Relaxed structures from a DFT study of interstitial O near the interface of amorphous Al2O3 on amorphous InGa3Zn2O8

They can include metastable forms and reference structures, such as a clean host or a free molecule. Learned potentials proposed many of the starting structures, and made any amorphous part.

A periodic cell (Al52Ga30In10O159Zn20, charge -1, net moment 1 μB), relaxed in r2SCAN:
271
Lattice="11 0 0 0 11 0 0 0 25.3497" pbc="T T T"
Ga 8.395 3.89 0.236
O 7.888 9.358 0.244
O 0.312 9.913 0.296
In 2.536 3.9 0.425
Zn 7.58 0.315 0.702
Zn 3.648 0.677 0.7
O 5.653 7.188 0.75
Ga 9.614 9.09 0.936
Ga 5.567 5.225 0.958
Ga 3.46 7.335 1.012
O 5.812 3.182 1.212
O 3.71 5.466 1.156
O 8.979 5.46 1.151
O 1.545 7.734 1.212
In 0.012 6.194 1.265
O 9.01 2.817 1.624
O 3.021 2.296 1.676
Zn 10.95 2.875 1.704
O 3.322 10.095 1.726
O 0.389 0.994 1.782
Zn 1.467 9.721 1.915
O 9.008 10.557 2.136
O 6.287 0.332 2.168
O 0.813 4.465 2.324
O 9.886 7.794 2.335
Ga 6.056 2.075 2.617
O 6.028 5.488 2.797
Zn 8.329 6.384 2.77
O 3.955 7.812 2.777
O 7.287 7.979 3.119
Ga 10.306 0.379 3.172
Zn 8.712 3.647 3.297
Ga 5.646 7.268 3.314
Ga 3.872 9.848 3.45
Ga 2.835 2.002 3.451
In 7.309 9.998 3.461
O 0.397 9.831 3.607
O 7.298 2.418 3.934
O 4.663 2.512 3.86
Zn 4.79 4.548 3.893
O 0.971 6.717 3.863
Ga 10.731 8.07 3.967
O 2.877 0.332 4.117
Ga 1.286 4.808 4.075
O 10.015 1.857 4.293
O 8.724 5.219 4.31
Zn 2.818 7.129 4.322
O 5.443 9.761 4.387
O 1.769 2.939 4.568
O 3.125 5.202 4.653
O 8.682 10.662 4.922
O 2.977 8.908 5.027
O 5.173 7.207 5.141
Zn 1.632 10.343 5.141
Ga 8.311 1.497 5.221
Ga 5.483 2.413 5.569
O 5.902 4.223 5.609
O 10.038 7.978 5.63
O 0.526 4.692 5.809
Zn 10.675 2.924 5.882
Ga 4.656 8.843 5.966
O 6.652 1.109 6.106
In 7.796 4.977 6.215
Zn 4.79 5.837 6.374
O 8.742 2.844 6.503
In 2.432 3.824 6.52
Zn 10.755 6.314 6.608
O 4.034 2.4 6.723
In 9.11 9.541 6.691
O 0.564 10.275 6.682
O 4.54 10.443 6.977
O 7.067 9.13 7.174
O 0.935 2.456 7.433
O 1.372 7.035 7.439
Ga 6.317 10.79 7.414
O 9.203 5.688 7.474
O 6.304 5.989 7.609
O 3.636 5.056 7.7
Zn 1.45 0.579 7.78
O 4.218 8.039 7.751
Ga 0.868 8.72 7.757
O 8.804 0.223 8.076
Ga 4.415 1.899 8.447
O 10.123 8.803 8.426
In 8.018 2.22 8.489
Ga 3.847 9.772 8.645
O 6.106 1.172 8.688
Zn 2.907 6.678 8.686
In 6.164 7.789 8.763
O 3.121 0.711 8.87
Ga 5.421 4.801 8.906
O 2.024 9.491 8.914
O 7.108 4 9.072
Ga 0.36 2.751 9.212
Zn 8.76 5.173 9.273
O 9.639 3.238 9.513
O 4.466 3.279 9.649
O 5.501 9.704 9.577
O 0.235 0.864 9.658
O 1.612 3.953 9.807
Ga 9.554 10.965 9.794
O 4.788 6.274 9.866
O 7.819 7.226 9.881
Ga 9.525 7.893 9.897
O 10.18 6.249 10.282
Zn 1.908 0.044 10.365
O 8.181 1.049 10.538
Zn 6.27 0.244 10.561
O 2.219 6.911 10.666
Ga 3.056 3.311 10.832
O 9.747 9.48 10.941
In 0.782 5.398 11.224
O 2.989 9.806 11.326
O 2.39 1.72 11.493
In 9.136 2.686 11.636
Ga 4.236 6.409 11.659
Zn 7.691 6.365 11.705
O 5.216 1.115 11.931
Ga 2.133 8.334 11.925
O 3.437 4.671 12.027
O 10.978 3.581 12.054
O 8.203 4.567 12.086
O 5.918 7.009 12.189
Zn 3.672 0.136 12.57
O 10.248 1.09 12.722
Ga 1.041 1.505 12.793
Ga 9.743 9.105 12.804
O 8.336 7.915 12.877
O 3.373 7.459 12.995
O 0.533 8.348 12.955
Ga 6.091 2.025 13.228
O 0.627 5.672 13.312
O 1.934 0.02 13.521
O 7.948 2.192 13.465
O 5.948 3.813 13.499
Ga 6.542 8.25 13.458
O 6.314 10.072 13.569
Al 7.778 4.194 13.774
Zn 4.095 4.251 13.78
Al 0.12 4.08 13.859
O 1.316 2.768 14.027
Al 0.655 7.104 14.283
O 9.586 10.101 14.34
Ga 9.38 1.034 14.453
O 9.472 4.014 14.559
O 7.445 5.671 14.76
Al 3.717 7.513 14.811
O 5.298 1.463 14.885
O 5.588 7.622 14.904
O 4.142 5.703 15.084
O 3.379 9.329 15.106
Al 6.207 10.946 15.051
Al 1.995 10.465 15.19
O 2.039 6.856 15.289
O 10.263 7.356 15.282
O 3.241 3.45 15.515
O 7.774 0.683 15.607
Al 5.849 5.97 15.701
Al 8.728 6.482 15.738
O 10.469 1.887 15.822
Al 1.515 2.539 15.805
O 0.791 4.302 15.822
Al 2.492 5.17 15.856
Al 9.838 9.143 15.865
O 8.219 8.153 16.016
O 2.29 0.964 16.051
Al 4.761 2.732 16.129
O 0.606 9.697 16.074
Al 9.803 3.544 16.376
O 5.851 4.094 16.396
O 5.785 9.938 16.422
Al 4.162 9.305 16.739
O 9.049 5.16 16.912
O 8.677 10.325 16.942
O 8.162 2.829 17.023
O 4.064 7.605 16.994
Al 7.263 9.17 17.006
O 6.757 6.239 17.234
Al 7.335 4.406 17.36
Al 8.133 1.098 17.468
O 4.43 1.886 17.609
O 2.604 5.303 17.605
O 2.956 10.171 17.608
O 1.645 2.594 17.768
Al 1.166 9.622 17.813
Al 2.772 1.004 17.899
Al 2.92 6.971 18.138
O 10.454 3.513 18.195
O 1.482 7.954 18.264
O 6.679 0.548 18.404
Al 1.263 4.356 18.377
O 10.373 9.159 18.4
O 1.035 0.252 18.616
Al 0.059 1.862 18.597
O 7.001 8.634 18.603
O 9.495 0.985 18.663
O 0.216 5.757 18.683
Al 7.312 6.858 18.836
Al 9.542 5.067 18.958
Al 10.829 7.471 19.03
O 7.627 4.722 19.113
O 9.062 6.868 19.058
Al 5.272 1.528 19.172
Al 9.595 10.381 19.444
O 4.789 9.386 19.642
O 3.521 0.945 19.658
Al 6.49 10.06 19.672
O 3.576 6.806 19.76
O 6.039 2.92 20.122
O 2.022 4.261 20.088
O 6.093 6.479 20.094
O 0.639 1.939 20.296
O 8.132 10.222 20.361
Al 1.121 0.191 20.519
Al 6.293 4.723 20.488
Al 4.992 7.848 20.591
O 2.206 9.758 20.634
O 5.805 0.494 20.698
O 9.891 4.71 20.702
Al 3.87 10.496 20.687
Al 3.071 5.516 20.823
O 0.268 7.512 20.756
O 10.575 10.41 20.878
Al 1.474 3.06 21.281
O 4.503 4.64 21.405
Al 6.675 1.875 21.467
O 6.376 8.754 21.469
Al 0.163 5.823 21.551
Al 1.832 8.161 21.558
O 1.929 6.262 21.938
O 3.721 8.188 21.888
O 8.356 2.348 21.983
O 7.301 4.88 22.034
Al 7.784 9.606 21.97
Al 8.975 4.194 22.144
O 1.163 0.445 22.33
O 2.844 2.47 22.285
O 0.562 3.999 22.42
O 4.029 10.924 22.512
Al 10.779 10.217 22.649
Al 4.272 3.435 22.676
O 9.925 6.011 22.826
O 9.253 9.059 22.786
O 7.249 0.087 22.946
O 5.754 2.485 22.864
Al 2.633 0.853 23.09
O 0.96 8.855 23.078
Al 6.695 5.76 23.449
Al 8.559 1.382 23.484
O 5.131 6.405 23.458
Al 4.311 7.908 23.492
Al 5.504 10.803 23.528
Al 9.381 7.464 23.575
O 10.067 0.509 23.919
O 9.351 3.739 23.945
O 7.691 7.12 24.028
Al 0.111 4.004 24.082
O 5.507 9.129 24.123
O 4.148 3.515 24.442
O 2.196 0.585 24.742
O 2.997 8.02 24.657
Al 5.792 2.602 24.778
O 6.732 4.587 24.84
Al 1.169 8.401 24.81
O 5.203 0.869 24.904
O 7.613 1.936 24.894
O 1.002 5.195 25.013
O 10.381 7.708 25.021
O 0.596 2.631 25.106
Al 6.683 8.184 25.071
Al 0.482 0.779 25.255

A periodic cell (Al52Ga30In10O159Zn20, net moment 2 μB), relaxed in r2SCAN:
271
Lattice="11 0 0 0 11 0 0 0 25.3497" pbc="T T T"
Ga 8.39 3.893 0.21
O 7.886 9.367 0.252
O 0.308 9.919 0.294
In 2.513 3.898 0.439
Zn 7.601 0.335 0.741
Zn 3.625 0.686 0.712
O 5.643 7.165 0.788
Ga 5.547 5.204 0.967
Ga 3.436 7.324 1.021
Ga 9.606 9.095 0.956
O 8.978 5.449 1.147
O 5.78 3.172 1.207
O 3.69 5.456 1.175
O 1.526 7.736 1.223
In 0.002 6.192 1.278
O 8.983 2.805 1.592
O 2.991 2.296 1.687
Zn 10.925 2.876 1.695
O 3.314 10.094 1.726
O 0.369 1 1.769
Zn 1.46 9.733 1.918
O 9 10.56 2.146
O 6.279 0.333 2.177
O 0.801 4.457 2.325
O 9.873 7.793 2.349
Ga 6.034 2.076 2.621
O 6.022 5.471 2.805
Zn 8.32 6.392 2.766
O 3.938 7.812 2.781
O 7.269 7.984 3.109
Ga 10.302 0.383 3.174
Zn 8.691 3.659 3.264
Ga 5.632 7.257 3.296
Ga 2.82 2.006 3.465
Ga 3.863 9.848 3.45
In 7.293 9.999 3.475
O 0.39 9.836 3.608
O 7.29 2.432 3.922
O 4.649 2.517 3.869
Zn 4.775 4.552 3.904
O 0.964 6.711 3.861
Ga 10.732 8.071 3.973
O 2.865 0.332 4.117
Ga 1.275 4.805 4.082
O 10.013 1.868 4.276
O 8.73 5.223 4.293
Zn 2.812 7.124 4.326
O 5.428 9.775 4.402
O 1.752 2.94 4.585
O 3.114 5.198 4.67
O 8.676 10.677 4.919
O 2.961 8.905 5.031
O 5.161 7.211 5.133
Zn 1.623 10.345 5.144
Ga 8.312 1.517 5.204
Ga 5.475 2.429 5.573
O 5.905 4.234 5.615
O 10.059 7.996 5.645
O 0.528 4.703 5.824
Zn 10.695 2.919 5.868
Ga 4.634 8.843 5.965
O 6.655 1.132 6.105
In 7.81 4.983 6.2
Zn 4.807 5.845 6.379
O 8.75 2.864 6.484
In 2.435 3.848 6.537
Zn 10.765 6.326 6.618
O 4.033 2.411 6.737
In 9.125 9.564 6.685
O 0.584 10.29 6.704
O 4.53 10.444 6.986
O 7.086 9.153 7.189
O 0.944 2.463 7.436
Ga 6.309 10.8 7.384
O 9.196 5.724 7.47
O 1.363 7.046 7.485
O 6.319 6.001 7.615
O 3.656 5.073 7.72
Zn 1.483 0.598 7.785
O 4.225 8.042 7.757
Ga 0.876 8.741 7.783
O 8.849 0.252 8.049
Ga 4.431 1.905 8.454
In 8.021 2.214 8.454
O 10.125 8.851 8.45
O 6.114 1.158 8.688
Zn 2.93 6.7 8.685
Ga 3.857 9.777 8.663
In 6.183 7.804 8.754
O 3.133 0.725 8.899
Ga 5.443 4.815 8.912
O 2.039 9.496 8.947
O 7.121 3.994 9.066
Ga 0.364 2.758 9.212
Zn 8.778 5.156 9.251
O 9.635 3.228 9.487
O 5.49 9.686 9.61
O 0.252 0.876 9.683
O 4.496 3.286 9.658
O 1.63 3.97 9.779
Ga 9.584 10.941 9.759
O 4.843 6.286 9.905
O 7.817 7.245 9.907
Ga 9.527 7.895 9.894
O 10.185 6.251 10.272
Zn 1.914 0.059 10.39
O 8.194 1.004 10.522
Zn 6.277 0.231 10.562
O 2.268 6.937 10.689
Ga 3.069 3.332 10.807
O 9.777 9.474 10.947
In 0.825 5.441 11.175
O 2.993 9.836 11.371
O 2.408 1.769 11.53
In 9.106 2.642 11.587
Zn 7.717 6.335 11.69
Ga 4.279 6.409 11.687
O 10.971 3.588 11.937
O 5.249 1.08 11.972
O 3.428 4.687 12.021
Ga 2.18 8.346 11.961
O 8.206 4.53 12.079
O 5.958 6.926 12.319
Zn 3.665 0.175 12.596
O 10.256 1.17 12.769
Ga 1.048 1.587 12.817
Ga 9.785 9.084 12.791
O 8.404 7.854 12.885
O 3.434 7.473 13.03
O 0.584 8.35 12.989
Ga 6.102 1.963 13.3
O 0.594 5.683 13.298
O 1.905 0.092 13.525
O 7.951 2.21 13.459
Ga 6.634 8.22 13.487
O 5.916 3.764 13.584
O 6.356 10.007 13.649
Al 0.013 4.085 13.658
Al 7.782 4.129 13.753
Zn 4.029 4.184 13.756
O 1.246 2.894 14.07
Al 0.661 7.099 14.306
O 9.613 10.091 14.299
Ga 9.375 1.012 14.48
O 9.505 4.039 14.564
O 7.46 5.609 14.737
Al 3.711 7.5 14.85
O 5.321 1.377 14.939
O 5.692 7.592 15.043
O 4.162 5.691 15.058
O 3.281 9.316 15.089
Al 1.899 10.475 15.164
Al 6.3 10.867 15.156
O 2.049 6.799 15.302
O 10.27 7.358 15.307
O 3.247 3.432 15.503
O 7.827 0.646 15.593
Al 5.862 5.751 15.604
Al 8.749 6.485 15.671
O 10.508 1.906 15.84
Al 1.421 2.511 15.846
Al 2.521 5.131 15.892
O 8.146 8.154 15.941
Al 9.745 9.161 15.86
O 2.251 0.952 16.056
Al 4.757 2.675 16.109
O 0.578 9.669 16.079
O 0.832 4.287 16.161
Al 9.839 3.557 16.388
O 5.868 4.053 16.419
O 5.703 9.839 16.44
Al 6.524 8.208 16.673
Al 4.033 9.414 16.701
O 9.005 5.175 16.9
O 8.964 10.409 16.939
O 8.208 2.795 16.996
O 4.1 7.698 16.982
O 6.661 6.342 17.157
Al 7.377 4.321 17.346
Al 8.186 1.031 17.404
O 4.381 1.899 17.605
O 2.685 5.328 17.634
O 2.893 10.193 17.678
O 1.601 2.535 17.828
Al 1.108 9.626 17.82
Al 2.72 1.022 17.932
Al 2.961 7.009 18.125
O 10.393 3.5 18.247
Al 1.233 4.343 18.225
O 1.481 7.936 18.238
O 6.656 0.592 18.296
O 6.887 8.521 18.396
O 10.379 9.124 18.452
O 0.964 0.234 18.666
Al 10.996 1.849 18.672
O 0.205 5.727 18.729
O 9.418 0.983 18.773
Al 7.312 6.828 18.86
Al 10.826 7.439 18.949
Al 9.526 5.028 19
Al 5.258 1.551 19.139
O 7.587 4.757 19.066
O 9.067 6.844 19.108
Al 6.495 10.057 19.301
Al 9.529 10.329 19.45
O 3.512 0.966 19.656
O 3.601 6.838 19.742
O 4.861 9.358 19.713
O 1.996 4.231 20.019
O 6.02 2.928 20.11
O 6.074 6.45 20.086
O 8.011 9.992 20.259
O 0.582 1.915 20.366
Al 1.07 0.16 20.549
Al 6.231 4.712 20.496
O 5.797 0.477 20.607
O 2.238 9.779 20.646
Al 3.045 5.492 20.683
O 0.275 7.496 20.749
Al 5.019 7.828 20.666
Al 3.94 10.546 20.677
O 9.807 4.645 20.757
O 10.512 10.357 20.896
Al 1.488 3.06 21.25
O 4.432 4.64 21.387
Al 6.602 1.829 21.455
Al 0.075 5.712 21.595
Al 1.889 8.263 21.613
O 1.819 6.336 21.723
O 6.318 8.486 21.757
O 3.691 8.133 21.938
Al 7.676 9.504 21.927
O 8.293 2.275 21.976
O 7.237 4.856 22.038
Al 8.838 4.056 22.136
O 2.825 2.437 22.267
O 1.129 0.386 22.356
O 0.651 4.072 22.411
O 4.035 10.912 22.511
Al 4.23 3.434 22.679
Al 10.713 10.193 22.675
O 5.713 2.485 22.845
O 9.187 9.043 22.767
O 7.177 0.032 22.892
O 9.946 6.079 22.857
Al 2.613 0.827 23.084
O 0.924 8.831 23.08
Al 8.482 1.272 23.468
Al 6.665 5.761 23.469
O 5.073 6.332 23.524
Al 4.334 7.879 23.529
Al 9.335 7.481 23.617
Al 5.47 10.763 23.579
O 10.016 0.472 23.916
O 9.337 3.762 23.894
Al 0.097 4.022 24.062
O 7.666 7.093 24.094
O 5.453 9.121 24.238
O 4.113 3.508 24.439
O 2.183 0.594 24.741
O 2.968 7.984 24.652
Al 5.766 2.598 24.772
O 6.721 4.554 24.835
Al 1.148 8.394 24.828
O 5.171 0.875 24.906
O 7.587 1.904 24.865
O 0.989 5.2 25.01
O 10.358 7.726 25.044
O 0.555 2.631 25.075
Al 6.675 8.181 25.131
Al 0.466 0.78 25.25

A periodic cell (Al52Ga30In10O159Zn20, charge -2), relaxed in r2SCAN:
271
Lattice="11 0 0 0 11 0 0 0 25.3497" pbc="T T T"
Ga 8.382 3.874 0.227
O 7.867 9.346 0.25
O 0.284 9.899 0.293
In 2.536 3.882 0.4
Zn 7.538 0.289 0.684
Zn 3.629 0.672 0.658
Ga 5.563 5.208 0.943
O 5.721 7.177 0.865
Ga 9.59 9.074 0.935
Ga 3.374 7.315 1.002
O 3.701 5.463 1.127
O 5.8 3.152 1.199
O 8.948 5.437 1.178
In 10.968 6.177 1.244
O 1.491 7.721 1.202
O 8.999 2.798 1.613
O 2.998 2.287 1.668
Zn 10.947 2.861 1.68
O 3.29 10.121 1.731
O 0.369 0.977 1.756
Zn 1.441 9.736 1.901
O 8.989 10.536 2.146
O 6.276 0.32 2.175
O 0.767 4.464 2.336
O 9.871 7.78 2.345
Ga 6.045 2.065 2.617
O 3.91 7.816 2.744
O 6.013 5.442 2.796
Zn 8.32 6.376 2.8
Ga 10.293 0.374 3.153
Ga 5.624 7.252 3.189
O 7.284 7.958 3.2
Zn 8.704 3.64 3.282
Ga 2.819 2.006 3.448
Ga 3.846 9.862 3.448
In 7.297 9.987 3.471
O 0.385 9.83 3.608
O 7.287 2.413 3.938
O 4.652 2.507 3.864
Zn 4.785 4.547 3.919
O 0.984 6.721 3.888
Ga 10.734 8.064 3.969
O 2.853 0.343 4.13
Ga 1.266 4.812 4.078
O 10.01 1.843 4.285
O 8.725 5.195 4.324
Zn 2.845 7.12 4.332
O 5.419 9.787 4.386
O 1.745 2.936 4.568
O 3.11 5.178 4.666
O 8.663 10.656 4.938
O 2.958 8.917 5.022
O 5.103 7.204 5.069
Zn 1.609 10.343 5.146
Ga 8.31 1.494 5.221
Ga 5.479 2.413 5.571
O 5.901 4.222 5.629
O 10.054 7.984 5.644
O 0.526 4.695 5.823
Zn 10.694 2.91 5.867
Ga 4.645 8.843 5.943
O 6.653 1.121 6.123
In 7.805 4.956 6.235
Zn 4.806 5.873 6.369
O 8.759 2.834 6.503
In 2.44 3.842 6.521
Zn 10.759 6.317 6.624
O 4.031 2.406 6.731
In 9.122 9.545 6.705
O 0.568 10.273 6.708
O 4.54 10.438 6.973
O 7.077 9.138 7.184
O 0.947 2.464 7.44
Ga 6.314 10.791 7.415
O 9.205 5.694 7.488
O 1.366 7.035 7.483
O 6.309 6.02 7.603
O 3.658 5.075 7.708
O 4.223 8.036 7.744
Zn 1.448 0.586 7.803
Ga 0.866 8.724 7.795
O 8.827 0.225 8.08
Ga 4.419 1.906 8.454
In 8.026 2.208 8.492
O 10.122 8.822 8.467
Ga 3.853 9.772 8.641
O 6.104 1.168 8.699
Zn 2.914 6.689 8.714
In 6.177 7.804 8.766
O 3.129 0.71 8.877
Ga 5.419 4.815 8.896
O 2.038 9.486 8.943
O 7.108 4.005 9.011
Ga 0.366 2.764 9.218
Zn 8.771 5.176 9.288
O 9.641 3.241 9.515
O 5.497 9.706 9.584
O 0.251 0.87 9.665
O 4.468 3.289 9.653
O 1.608 3.979 9.809
Ga 9.573 10.954 9.805
O 4.819 6.285 9.899
O 7.821 7.248 9.905
Ga 9.531 7.913 9.952
O 10.189 6.261 10.293
Zn 1.936 0.052 10.395
O 8.188 1.039 10.527
Zn 6.261 0.256 10.582
O 2.234 6.926 10.709
Ga 3.047 3.324 10.826
O 9.78 9.492 10.991
In 0.788 5.424 11.261
O 2.996 9.81 11.373
O 2.382 1.738 11.495
In 9.15 2.675 11.634
Ga 4.268 6.412 11.696
Zn 7.708 6.371 11.721
O 5.216 1.094 11.977
O 8.184 4.562 12.044
O 3.433 4.681 12.026
Ga 2.148 8.34 11.987
O 10.985 3.605 12.061
O 5.944 6.985 12.289
Zn 3.677 0.123 12.643
O 10.238 1.105 12.749
Ga 1.029 1.529 12.8
O 8.384 7.911 12.877
Ga 9.78 9.126 12.883
O 3.424 7.476 13.029
O 0.564 8.366 13.03
Ga 6.091 1.976 13.307
O 7.936 2.227 13.393
O 0.596 5.716 13.352
O 1.899 0.037 13.525
Ga 6.62 8.256 13.503
O 5.914 3.785 13.569
O 6.316 10.042 13.643
Al 7.793 4.148 13.733
Zn 4.018 4.158 13.767
Al 0.129 4.099 13.875
O 1.349 2.8 14.018
Al 0.624 7.131 14.382
O 9.598 10.11 14.406
Ga 9.34 1.029 14.493
O 9.478 3.988 14.541
O 7.463 5.639 14.703
Al 3.705 7.504 14.844
O 5.283 1.388 14.926
O 4.151 5.693 15.043
O 5.664 7.592 15.017
O 3.264 9.304 15.113
Al 1.876 10.467 15.194
Al 6.318 10.903 15.168
O 2.055 6.836 15.322
O 10.233 7.384 15.372
O 3.255 3.439 15.507
O 7.81 0.713 15.558
Al 5.864 5.741 15.578
Al 8.708 6.53 15.713
O 10.526 1.913 15.815
Al 1.458 2.514 15.814
O 0.802 4.318 15.814
Al 2.495 5.143 15.86
O 8.08 8.197 15.928
O 2.269 0.952 16.055
Al 4.754 2.676 16.122
Al 9.661 9.256 16.053
O 0.568 9.689 16.133
Al 9.794 3.539 16.37
O 5.872 4.053 16.399
O 5.688 9.849 16.417
Al 6.463 8.201 16.677
Al 4.032 9.408 16.716
O 8.99 5.168 16.873
O 8.202 2.79 16.995
O 4.174 7.69 17.015
O 6.675 6.331 17.125
Al 7.377 4.309 17.347
O 8.903 10.296 17.316
Al 8.18 0.977 17.379
O 4.366 1.936 17.63
O 2.674 5.291 17.603
O 2.926 10.213 17.7
O 1.625 2.617 17.767
Al 2.711 1.043 17.933
Al 1.168 9.592 17.866
Al 3.03 6.954 18.146
O 10.443 3.549 18.176
O 1.601 7.906 18.235
O 6.605 0.608 18.263
Al 1.302 4.352 18.378
O 6.808 8.489 18.395
O 0.983 0.292 18.601
Al 10.973 1.885 18.638
O 10.573 9.082 18.565
O 0.248 5.739 18.675
O 9.393 1.121 18.791
Al 7.333 6.83 18.848
Al 9.565 5.076 18.949
O 9.086 6.862 19.033
Al 10.918 7.438 19.046
O 7.595 4.774 19.057
Al 5.261 1.553 19.155
Al 9.471 10.332 19.175
Al 6.486 10.07 19.26
O 3.519 0.966 19.666
O 4.848 9.373 19.708
O 3.636 6.775 19.78
O 6.037 2.95 20.107
O 2.046 4.259 20.096
O 6.115 6.466 20.109
O 8.013 9.968 20.165
O 0.624 1.953 20.306
Al 0.995 0.162 20.487
Al 6.277 4.724 20.499
O 5.85 0.501 20.608
O 2.169 9.759 20.613
O 9.872 4.705 20.7
Al 5.042 7.845 20.654
Al 3.856 10.501 20.652
O 0.3 7.456 20.775
O 10.406 10.458 20.812
Al 3.081 5.517 20.852
Al 1.478 3.053 21.276
Al 6.671 1.856 21.427
O 4.508 4.641 21.449
Al 0.172 5.796 21.578
Al 1.825 8.152 21.567
O 6.317 8.535 21.764
Al 7.709 9.533 21.837
O 3.686 8.164 21.902
O 8.339 2.346 21.987
O 7.285 4.881 22.043
O 1.94 6.232 21.978
Al 8.956 4.183 22.146
O 1.102 0.396 22.301
O 2.823 2.433 22.286
O 0.558 3.993 22.415
O 4.025 10.902 22.481
Al 10.685 10.183 22.562
Al 4.261 3.387 22.669
O 9.184 9.028 22.722
O 5.747 2.453 22.842
O 9.917 6.006 22.828
O 7.226 0.046 22.868
Al 2.588 0.794 23.041
O 0.903 8.842 23.058
Al 8.516 1.31 23.444
Al 6.669 5.761 23.456
Al 4.306 7.917 23.5
Al 5.498 10.761 23.505
O 5.102 6.398 23.605
Al 9.34 7.461 23.551
O 10.028 0.469 23.901
O 9.339 3.76 23.951
Al 0.097 3.989 24.074
O 7.683 7.082 24.075
O 5.441 9.137 24.232
O 4.143 3.481 24.433
O 2.171 0.553 24.707
O 2.957 8.019 24.653
Al 5.793 2.573 24.757
O 6.718 4.554 24.832
Al 1.122 8.401 24.787
O 5.202 0.844 24.883
O 7.605 1.897 24.867
O 0.988 5.171 25.019
O 10.34 7.702 25.009
O 0.58 2.606 25.083
Al 6.663 8.162 25.085
Al 0.448 0.751 25.209
